DFT results

Ru₄YB₄ (1 0 1) (space group #142), top layer B, then Ru, Ru and B; r2SCAN meta-GGA; E_vac − EF: 4.3 eV
pyrochlore Ir₂Y₂O₇ (1 1 1), top layer 3 O, then YIr₃; r2SCAN meta-GGA; E_vac − EF: 3.8 eV
In₄MnMgSe₈ (0001) (space group #160), top layer Mn, then Mg; r2SCAN+rVV10; E_vac − EF: 3.8 eV
HfAg (space group P4/nmm), (100) surface, ending in HfAg over HfAg; r2SCAN meta-GGA; E_vac − EF: 3.5 eV